DD-PBE0 on HSE06 geometries gives a substitutional La impurity at the Hf site (La$_\text{Hf}$) in baddeleyite-type HfO$_{2}$ (charge +1, spin 1, about C1 symmetry, nucleus: Hf with 7 O at 2.04 to 2.18 Å, 2.04 Å from the atom with the most spin) (remark: a lower, rearranged state exists; the isotropic part lacks core polarization) an isotropic component of the ¹⁷⁷Hf hyperfine tensor of -12.5 MHz and an axial part (A∥ − A$_{iso}$)/2 of the ¹⁷⁷Hf hyperfine tensor of 0.36 MHz.